N on O's site in amorphous In-Ga-Zn oxide (In:Ga:Zn = 2:1:3), charge -1, as a nitride ion, with N bonded to Zn at 1.89 Å, Zn at 1.91 Å, In at 2.05 Å, In at 2.20 Å
functional: DFT (r2SCAN)
remark: a learned potential made the glass
harmonic wavenumber of the highest localised defect vibration (host immobilised): 713 cm^-1
net charge on that N (Bader partitioning): -1.52 e